FeMnO3 in #62 was studied in r2SCAN+rVV10, where its formation energy per atom equals -1.89 eV/atom.

Al3PtNi in #12 was studied in DFT (r2SCAN), where its formation energy per atom equals -0.85 eV/atom.